Si(111):H with one H on every top-layer Si atom, after uptake of 2.6 HCl per nm², reaction HCl(g) → HCl(surface, split or whole), surface area of 1.15 nm² per cell by HSE06//r2SCAN+rVV10 (remark: r2SCAN+rVV10 missed its lab check on metals; a rebuilt layer, which a real surface needn't reach) => mean reaction energy (from zero up to this coverage) -0.38 eV, mean reaction energy (from 1.7 per nm² up to this coverage) -0.93 eV
S-covered Mo(100) at a coverage of 15.2 S atoms/nm², starting from the clean surface, reaction 1/2 S2(g) → S(surface), surface area of 0.79 nm² per cell by RPBE//r2SCAN+rVV10 (remark: r2SCAN+rVV10 missed its lab check; a rebuilt layer, which a real surface needn't reach; r2SCAN+rVV10's magnetism here may be an artefact) => mean reaction energy (from zero up to this coverage) -2.29 eV, mean reaction energy (from 10.1 per nm² up to this coverage) -0.93 eV
initially bare amorphous Al2O3, after adsorbing 5.4 HF per nm², reaction HF(g) → HF(surface, split or whole), 1.11 nm² cell by r2SCAN+rVV10 (remark: not checked against measurements; a rebuilt layer, which a real surface needn't reach; one patch of a glass that a learned potential made; the slab may be too thin) => mean reaction energy (from zero up to this coverage) -1.89 eV, mean reaction energy (from 2.7 per nm² up to this coverage) -1.41 eV
hydroxyl-terminated monoclinic-phase HfO2(-111) carrying 2.3 singly coordinated and 2.3 bridging OH groups per nm², after 1.5 OH groups per nm² were each replaced by one F, reaction OH(surface) + 1/2 F2(g) → F(surface) + 1/2 O2(g) + 1/2 H2(g), surface area of 1.31 nm² per cell by RPBE//r2SCAN+rVV10 (remark: not checked against measurements) => mean reaction energy (from zero up to this coverage) -0.94 eV